compound & space group & method & remark & total magnetic moment per atom [Bohr magnetons per atom] \\
\hline
rhombohedral ZnCd4O5 & R3m & r2SCAN & - & 0.00 \\
tetragonal CuY5Te4 & I4/m & r²SCAN+rVV10 & - & 0.00 \\
CaBeO2 & P212121 & r2SCAN & - & 0.00 \\
La5AsTe4 & I4/mmm & r2SCAN & - & 0.00 \\
orthorhombic TiAlCsO4 & Imm2 & r2SCAN & - & 0.00 \\
C54 TiSi2 & Fddd & r2SCAN & - & 0.00 \\
tetragonal Sn4La10O3 & I4/mmm & r2SCAN & - & 0.00 \\
rhombohedral PtTe & R-3m & r²SCAN+D4 & - & 0.00 \\
tetragonal RuCr2 & I4/mmm & PBEsol & - & 0.00 \\
tetragonal SnGa4Sb2Se & I-42m & HSE06+D3 & - & 0.00 \\
tetragonal ZnAg3Sc4 & P4/mmm & r2SCAN & - & 0.00 \\
trigonal Ta4Ra5O15 & P-3m1 & r2SCAN & - & 0.00 \\
orthorhombic Y2Ra2O5 & Pbam & r2SCAN & - & 0.00 \\
Mg6MnO8 & Fm-3m & r2SCAN & - & 0.00 \\
hexagonal Mo3InSe3 & P63/m & r²SCAN+rVV10 & - & 0.00 \\
Ru2TaGe & I4/mmm & r2SCAN & the magnetic order is undecided & 0.23 \\